Computed values

## tetragonal CoAgF5 (P4/m)
r2SCAN+U results
density: 3.84 g/cm³
formation energy ΔEcp relative to the most competing phases: 75 meV/atom

## monoclinic CoAs2O4 (P2_1)
r2SCAN+U results
density: 4.37 g/cm³
formation energy ΔEcp relative to the most competing phases: 7 meV/atom

## KLi2AlF6 (C2/m)
r²SCAN results
density: 2.43 g/cm³
cohesive energy per atom: 4.74 eV atom⁻¹

## triclinic TiAlFe2O6 (P1)
r2SCAN+U results
density: 4.73 g/cm³
formation energy ΔEcp relative to the most competing phases: 41 meV/atom

## triclinic ordered Na2.5Li1.5FeO5 (P-1)
r2SCAN+U results
density: 3.34 g/cm³

## trigonal Eu2SeCl2 (P-3m1)
r2SCAN+rVV10 results
density: 5.41 g/cm³
formation energy ΔEcp relative to the most competing phases: 55 meV/atom
cohesive energy per atom: 4.61 eV atom⁻¹

## tetragonal FeCuCl4 (I-4)
r²SCAN results
density: 2.87 g/cm³
cohesive energy per atom: 3.28 eV atom⁻¹

## MnF (Cmcm)
r2SCAN+U results
density: 3.97 g/cm³
formation energy ΔEcp relative to the most competing phases: 425 meV/atom
density of states at the Fermi energy: 0.03 per eV per atom

## cubic YbBa2SbO6 (Fm-3m)
r²SCAN results
density: 7.51 g/cm³
formation energy ΔEcp relative to the most competing phases: -132 meV/atom
cohesive energy per atom: 5.42 eV atom⁻¹

## arsenopyrite-type OsAsS
r²SCAN results
density: 10.03 g/cm³
formation energy ΔEcp relative to the most competing phases: -50 meV/atom
cohesive energy per atom: 5.09 eV atom⁻¹
measured: density 10.03 g/cm³ (arsenopyrite type, 298 K, X-ray density)

## orthorhombic FeMn3CsAs3 (Pmm2)
r2SCAN+rVV10 results
density: 5.37 g/cm³
formation energy ΔEcp relative to the most competing phases: 27 meV/atom
cohesive energy per atom: 3.64 eV atom⁻¹
density of states at the Fermi energy: 0.08 per eV per atom

## rhombohedral AlMn2LiO6 (R3)
r2SCAN+U results
density: 4.46 g/cm³
formation energy ΔEcp relative to the most competing phases: 12 meV/atom

## monoclinic CrK3Br5F (Pm)
r2SCAN+U results
density: 3.30 g/cm³
formation energy ΔEcp relative to the most competing phases: 44 meV/atom

## trigonal Cd2SrSb2 (P-3m1)
GGA-PBE results
density: 5.89 g/cm³
formation energy ΔEcp relative to the most competing phases: -50 meV/atom
cohesive energy per atom: 2.22 eV atom⁻¹
density of states at the Fermi energy: 0.02 per eV per atom

## trigonal Rh2Li3H9 (P-3m1)
r²SCAN results
density: 3.43 g/cm³
formation energy ΔEcp relative to the most competing phases: 2 meV/atom
cohesive energy per atom: 2.98 eV atom⁻¹

## tetragonal Cu2Zr (I4/mmm)
r²SCAN results
density: 7.93 g/cm³
cohesive energy per atom: 4.61 eV atom⁻¹
density of states at the Fermi energy: 0.37 per eV per atom